First-principles data

Zn2BeCl6 (space group C2/c, monoclinic) by r²SCAN+rVV10 => distance between the nearest beryllium and chlorine atoms 2.02 Å, distance between the nearest zinc and chlorine atoms 2.25 Å
ScTaO4 (space group P2_1/c, monoclinic) by r2SCAN meta-GGA => m_h* (∥ b) 2.0 mₑ, effective hole mass 7° away from the [10−1] direction 2.2 mₑ, effective hole mass 7° away from the [101] direction 3.0 mₑ
Tl2PbVCl6 (space group P-1, triclinic) by r²SCAN+U+rVV10 => energy above the convex hull 46 meV per atom, density 5.24 g/cm³, formation energy E_f calculated with spin–orbit coupling (SOC) -1.269 eV/atom
Li2SiF6 (space group P321, trigonal) by r2SCAN meta-GGA => in-plane (ab) electron effective mass 0.66 mₑ, m_e* along c 0.68 mₑ
C26H24Cl2CoN8O10S2 (space group P-1, triclinic) by r²SCAN+rVV10 => depth of the other spin channel's band edge below the valence band maximum 0.16 eV, absolute difference between majority- and minority-spin CBM energies 0.09 eV
BaAg3Ge (space group I4mm) by r2SCAN meta-GGA => zz component of the Ba electric-field-gradient tensor in its principal axis system -4.49 ×10²¹ V/m², quadrupole asymmetry parameter for barium 0.00, magnitude of the Ba quadrupole coupling constant 25.6 MHz, highest Ba NQR frequency 12.8 MHz, zz component of the Ge electric-field-gradient tensor in its principal axis system 4.41 ×10²¹ V/m², quadrupole asymmetry parameter for germanium 0.00
Ba2ZnBi5 (space group I4mm, tetragonal) by r²SCAN+rVV10 => density of electronic states at ε_F 0.43 per eV per atom
CoNi5 (space group C2/m) by r2SCAN meta-GGA => worst-axis ρ_0λ 8.55 ×10⁻¹⁶ Ω m², transport spin polarisation 50 %
Sr4Ca3Pd2 (space group C2/m, monoclinic) by r2SCAN meta-GGA => unscreened plasma frequency 1.76 eV, Fermi velocity v_F (rms) 2.97 ×10⁵ m/s, product of resistivity and mean free path 50.6 ×10⁻¹⁶ Ω m², lowest Drude plasma frequency 1.40 eV, maximum plasma frequency 1.98 eV, ρλ along the most favorable axis 39.7 ×10⁻¹⁶ Ω m²
Li4Y3InS8 (space group R-3m, rhombohedral) by HSE06 hybrid DFT => calculated SOC-corrected band gap 2.13 eV
KTlSr2Cl6 (space group R3) by r²SCAN+rVV10 => in-plane (ab) electron effective mass 1.3 mₑ, m_e* along c 0.68 mₑ
CaPdAgSn (space group F-43m, cubic) by r2SCAN meta-GGA => bare conduction-electron plasma energy E_p 5.72 eV, energy of the lowest-lying plasmon 12.08 eV, plasmonic quality factor −ε_1/ε_2 at 633 nm 0.11, solar absorptance at zero transmittance 38 %, VLT (10 nm film) 27 %, mean imaginary dielectric constant ε₂ due to interband transitions at wavelengths of 800 to 2500 nm 12
Ca3La2Ir2 (space group C2/m) by r2SCAN meta-GGA => La 5d orbital occupancy per atom 2.4, band center ε_5d − E_F of occupied La states -2.14 eV, La 4f orbital occupancy per atom 0.2, band center ε_4f − E_F of occupied La states -2.24 eV, Ir 5d orbital occupancy per atom 8.3, band center ε_5d − E_F of occupied Ir states -2.45 eV
Na2ScSbS4 (space group Imma, orthorhombic) by r2SCAN meta-GGA => energy separation between the two highest valence bands 0.13 eV
FrBa2Ni2F9 (space group R3m, rhombohedral) by r²SCAN+U => average QTAIM atomic volume of Fr 29.8 Å^3, average QTAIM atomic volume of Ba 23.3 Å^3, average QTAIM atomic volume of Ni 8.8 Å^3, average QTAIM atomic volume of F 13.3 Å^3
ZnIn2Ga (space group R3m, rhombohedral) by r2SCAN meta-GGA => real permittivity ε′ at 633 nm -31, dielectric loss factor ε″ at 633 nm wavelength 29